Simulation summary

C15 Ir<sub>2</sub>Y (Fd-3m), -0.5% biaxial strain in the (001) plane by PBEsol → electronic density of states near the Fermi level (within about 0.2 eV) 0.589 states/eV per atom, E<sub>strained</sub> − E<sub>unstrained</sub> 0.912 meV per atom, average in-plane normal stress (+ tensile, − compressive) -1.602 GPa
Hf<sub>7</sub>Sr (Pmm2), +2.25% biaxial strain in the (001) plane by MS2 → electronic density of states near the Fermi level (within about 0.2 eV) 0.853 states/eV per atom
S<sub>2</sub>Ta, 2D form, -1.6% biaxial strain in its plane by PBEsol → electronic density of states near the Fermi level (within about 0.2 eV) 0.718 states/eV per atom, E<sub>strained</sub> − E<sub>unstrained</sub> 8.346 meV per atom, average in-plane stress (tensile positive) -2.824 N/m
AlTiO3 (Pm-3m), at 4 GPa by SCAN → electronic density of states near the Fermi level (within about 0.2 eV) 0.245 states/eV per atom
Ti (Im-3m), at 20 GPa by LDA → electronic density of states near the Fermi level (within about 0.2 eV) 1.618 states/eV per atom, average Fermi velocity 3.834 10⁵ m/s
NbWS3Te (P3m1), +1.6% biaxial strain in the (0001) plane by PBE+D3(BJ) → electronic density of states near the Fermi level (within about 0.2 eV) 0.477 states/eV per atom, E<sub>strained</sub> − E<sub>unstrained</sub> 6.826 meV per atom, average in-plane normal stress (+ tensile, − compressive) 3.550 GPa
AgAl<sub>2</sub>Cu (P4mm), -1.5% uniaxial strain along [100] by PBEsol → electronic density of states near the Fermi level (within about 0.2 eV) 0.370 states/eV per atom, uniaxial normal stress (compression negative) -1.593 GPa
NbO<sub>6</sub>Sr<sub>2</sub>Zr (P4/mmm), at 8 GPa by PBE → electronic density of states near the Fermi level (within about 0.2 eV) 0.214 states/eV per atom
MoRh (R-3m) by PBEsol → electronic density of states near the Fermi level (within about 0.2 eV) 0.892 states/eV per atom, average Fermi velocity 6.061 10⁵ m/s
Tl3CeF6 (Fm-3m), at 1.5 GPa by PBEsol → electronic density of states near the Fermi level (within about 0.2 eV) 0.472 states/eV per atom, spin polarisation near the Fermi level 61.28 %, maximum local spin moment 0.639 μB
CGePbSn (Pmm2) by LDA → electronic density of states near the Fermi level (within about 0.2 eV) 0.268 states/eV per atom, average Fermi velocity 6.414 10⁵ m/s
BiP6 (C2/m), +0.5% uniaxial strain along [001] by LDA → electronic density of states near the Fermi level (within about 0.2 eV) 0.406 states/eV per atom
BiSr (Cmcm) by revPBE → electronic density of states near the Fermi level (within about 0.2 eV) 0.742 states/eV per atom, average Fermi velocity 4.178 10⁵ m/s
Cu3Au-type Ag<sub>3</sub>Au by PBEsol → electronic density of states near the Fermi level (within about 0.2 eV) 0.261 states/eV per atom, shear modulus (VRH average) 35.82 GPa, polycrystalline Young's modulus (Hill) 98.61 GPa, c<sub>11</sub> 159.5 GPa, c<sub>12</sub> 120.0 GPa, c<sub>44</sub> 53.33 GPa
AgCoGa<sub>2</sub> (Amm2) by r2SCAN → electronic density of states near the Fermi level (within about 0.2 eV) 0.445 states/eV per atom, average Fermi velocity 5.692 10⁵ m/s
Cr3MnSi4 (R3), -0.8% biaxial strain in the (0001) plane by LDA → electronic density of states near the Fermi level (within about 0.2 eV) 1.075 states/eV per atom, spin polarisation near the Fermi level 3.74 %, E<sub>strained</sub> − E<sub>unstrained</sub> 2.400 meV per atom, average in-plane normal stress (+ tensile, − compressive) -3.791 GPa